Simulation summary

When substitutional Sb on the Se site (Sb$_{Se}$) in rhombohedral Bi$_2$Se$_3$ (R$\bar{3}$m, rhombohedral) (on the 6c site with 3 Bi neighbours at a mean 2.85 Å) is calculated with DD-RSH-CAM, the nearest-neighbour Sb–Se distance, charge state +5 is 2.55 angstrom, the magnitude of the Sb displacement from its lattice site for defect charge +5 is 1.51 angstrom, the nearest-neighbour Sb–Bi distance, charge state -1 is 2.98 angstrom and the magnitude of the Sb displacement from its lattice site for defect charge -1 is 0.42 angstrom.